DFT results

compound	space group	functional	remark	KRhSe$_2$–KRhS$_2$ mixing energy (P-3m1 endmembers as reference) [meV atom⁻¹]
KRhSeS	C2/m	rVV10	doubtful: it includes the strain energy of another functional's geometry	11.67